{"formula": "interstitial hydrogen close to the interface of o-Hf0.5Zr0.5O2(100) with amorphous SiO2", "case": "4.1 Å into the orthorhombic Hf0.5Zr0.5O2 from interface 1, bonded to 1 O at charge +1, bonded to 1 Hf + 1 Zr at charge -1", "xc": "HISS", "remark": "one site in one model; the same calculation in HSE06 missed its lab check", "position of the +1/-1 level above the valence-band top of orthorhombic Hf0.5Zr0.5O2 [eV]": 4.56}